Formula  System  Theory  Remark  C_Q (e²qQ/h) of ¹⁷O [MHz]  EFG tensor asymmetry
amorphous Ga-Zn oxide (Ga:Zn = 5:1)  O atom (bonded to 3 Ga; 3.52 Å from the defect) at interstitial H (charge +1; as a hydroxyl; nearest metals Ga at 2.3 Å, Ga at 2.4 Å, Ga at 2.5 Å, Ga at 2.6 Å and Ga at 3.4 Å)  DFT (r2SCAN)  such values missed their lab check; a learned potential made the glass; includes a lasting rearrangement of the glass  5.82  0.55